Calculated properties

Q: What does r²SCAN give for MoCr2Pt9 (P4/mmm)?
A: The absolute local spin moment on Mo including SOC is 0.76 μB, the absolute local spin moment on Cr including SOC is 3.23 μB and the net μ_spin (SOC) is 7.46 μB per formula unit.

Q: What does r²SCAN give for trigonal RbK2YbV2O8 (#164)?
A: The me* is 48.00 m_0.

Q: What does r²SCAN give for La6Mg5Bi (Cmmm)?
A: The formation energy per atom is -0.28 eV per atom.

Q: What does r2SCAN+U give for monoclinic CoMnAsO6 (#15)?
A: The AFM ordering temperature (TN) is 123 K, the MFA critical temperature Tc is 193 K, the θCW is -246 K, the spin-wave bandwidth is 33 meV, the spin-wave velocity vsw (maximum) is 11 km s⁻¹ and the lowest magnon propagation speed is 5.8 km s⁻¹.

Task: estimate the r²SCAN result for monoclinic Y2ZnGe (#11).
Answer: DOS at EF 0.61 per eV per atom

Q: What does r2SCAN shifted to the HSE06 gap give for tetragonal BaMn2As2 (#139)?
A: The calculated blueshift of the absorption onset from the bandgap is 0.28 eV, the direct absorption edge (α = 10 μm⁻¹) is 1.97 eV, the α_direct at λ = 589 nm is 18 per μm and the ideal solar conversion efficiency of a 0.5 micron thick PV cell without phonon-assisted absorption is 24.2 %.

Task: estimate the r²SCAN result for Na2S5 (Pnma).
Answer: average QTAIM charge of Na 0.87 e and average QTAIM charge of S -0.35 e

Q: What does r2SCAN+rVV10 shifted to the HSE06 gap give for monoclinic AgCuBr4 (#15)?
A: The direct absorption edge (α = 10 μm⁻¹) is 1.10 eV and the ideal solar conversion efficiency of a 0.5 micron thick PV cell without phonon-assisted absorption is 28.4 %.

Task: estimate the r²SCAN result for rhombohedral Sc2RhZn16 (#160).
Answer: formation energy per atom -0.26 eV per atom

Task: estimate the r²SCAN result for cubic SrAg4F12 (#229).
Answer: real part of the relative permittivity at 633 nm -4.5 and dielectric loss factor ε″ at 633 nm wavelength 1.1

Task: estimate the r²SCAN result for orthorhombic Sr3PdP4 (#71).
Answer: reflectivity (450 nm) 27 %, reflectivity (550 nm) 30 %, reflectivity (633 nm) 34 % and reflectivity (650 nm) 36 %

Q: What does r²SCAN give for orthorhombic Lu2FeB6 (#55)?
A: The single-crystal elastic constant C11 is 514 GPa, the single-crystal elastic constant C12 is 65.1 GPa, the single-crystal elastic constant C13 is 90.1 GPa, the single-crystal elastic constant C22 is 534 GPa, the single-crystal elastic constant C23 is 78.3 GPa and the single-crystal elastic constant C33 is 404 GPa.

Task: estimate the r²SCAN result for monoclinic Ba7Pd5 (#12).
Answer: formation energy per atom -0.48 eV per atom

Q: What does r²SCAN give for rhombohedral Ba2Mg6ZnGa (#166)?
A: The volume per atom is 28.7 Å3/atom.

Task: estimate the r²SCAN result for hexagonal La2Ni7Ga12 (#174).
Answer: formation energy per atom -0.48 eV per atom

Task: estimate the r2SCAN+U+rVV10 result for trigonal Rb3LiMn2Cl8 (#164).
Answer: magnitude of e²qQ/h at the Mn site 29.2 MHz and Mn NQR frequency ν_NQR (highest line) 8.77 MHz

Task: estimate the r²SCAN result for trigonal HfZr2Ru3 (#164).
Answer: K0 198 GPa

Q: What does r2SCAN+rVV10 give for Mn3Cr3Te8 (R-3m)?
A: The total magnetic moment per atom is 1.64 μB/atom.

Q: What does r²SCAN give for monoclinic MnPd6Ag3 (#11)?
A: The partial DOS of Mn 3d states at EF per eV and Mn atom is 0.083, the partial DOS of Pd 4d states at EF per eV and Pd atom is 0.47 and the partial DOS of Ag 4d states at EF per eV and Ag atom is 0.054.

Task: estimate the r²SCAN result for Y2Ir3CuSi4 (P-4m2).
Answer: formation energy per atom -0.97 eV per atom

Q: What does HSE give for trigonal Ca4Bi2O9 (#165)?
A: The calculated minimum direct band gap is 3.21 eV, the calculated energy gap including spin-orbit interaction is 3.18 eV and the calculated direct band gap with SOC is 3.25 eV.

Q: What does r²SCAN give for U3Hf2ZrN6 (C2/m)?
A: The absolute local spin moment on U including SOC is 1.53 μB and the net μ_spin (SOC) is 6.11 μB per formula unit.

Q: What does r²SCAN give for monoclinic Zr2CuGe (#11)?
A: The single-crystal elastic constant C44 is 104 GPa, the single-crystal elastic constant C55 is 61.3 GPa, the single-crystal elastic constant C66 is 82.1 GPa, the single-crystal elastic constant C15 is 5.6 GPa, the single-crystal elastic constant C25 is -13.0 GPa and the single-crystal elastic constant C35 is 24.4 GPa.

Q: What does r²SCAN give for monoclinic Ba8RhAgAu2 (#10)?
A: The rhodium electric field gradient (Vzz) is 0.59 ×10²¹ V/m², the EFG asymmetry (Rh) is 0.55, the silver electric field gradient (Vzz) is 3.51 ×10²¹ V/m² and the EFG asymmetry (Ag) is 0.55.